First-principles data

formula, symmetry, functional, E_f [eV per atom]
BaTi4O9, "Pmmn, No. 59", r2SCAN+rVV10, -3.42